Simulation summary

crystal, space group, case, method, lowest Γ-point phonon frequency excluding acoustic modes (imaginary reported as negative) [cm^-1]
Mg2Cd3Se3Te2, R3m, -3.6% uniaxial strain along [0001], SevenNet-0 (machine-learned potential), 22.72
Ge3Si7, R3m, under biaxial strain of -0.75% in the (0001) plane, MACE-MPA-0 (machine-learned potential), 60.13